At the BEEF-vdW on rev-vdW-DF2 geometries level, an ordered monolayer of the amine C4H11N (R-NH2 → RNH2*, R = butyl) on bare Cu(111) (remark: not checked against measurements; a small difference, which magnifies errors) shows an incremental reaction energy per added molecule (3.64 → 4.55 nm⁻², negative if exothermic) of -0.9 eV.
According to r²SCAN, a Ga atom (with a share of the trapped electrons; neighbours O at 1.90, 1.95 and 2.03 Å; nearest metal Zn at 2.57 Å; 1.79 Å from the defect) at an O vacancy holding one H (charge -1; as H on metal; the missing O was bonded to 2 Ga and 1 Zn; nearest metals Zn at 1.6 Å, Ga at 1.8 Å, Ga at 1.9 Å, Zn at 3.2 Å and In at 3.3 Å) in amorphous InGaZnO4 (remark: not checked against measurements; a learned potential made the glass; it may ionize in a larger cell; metals trap two of the electrons, and in HSE06 such forms are almost never as stable as charge +1; without the cell's charged background, about 0.2 eV higher per unit of positive charge; with the core hole its sign may differ) has an initial-state ΔBE(Ga 1s) vs. the Ga mean in the defect-free film of -0.08 eV and a Ga 1s binding energy shift in the initial-state approximation, relative to the same atom without the defect of -0.39 eV.
According to HSE, Pd_Zn in zinc oxide (ZnO) (net spin moment: 2 μB for charge +2, 3 μB for charge +1) (remark: a lower electronic state was found; one vibration describes it poorly; from an extrapolated curve; such barriers missed their lab check, and real ones can be far lower) has a Marcus-theory energy barrier to electron capture, initial charge +2 of 0.12 eV and a Marcus barrier for valence-band hole capture by the +1 charge state of 0.35 eV.
According to HSE06 at r2SCAN's lattice, the Oᵢ–Ga_Al pair in α-alumina (R3̄c) (charge 0, C1 symmetry, local vibrational mode: the only one, mainly a stretch of O-O) (remark: its lab check passed, but had no case like this) has a harmonic vibrational frequency of 1108 cm^-1.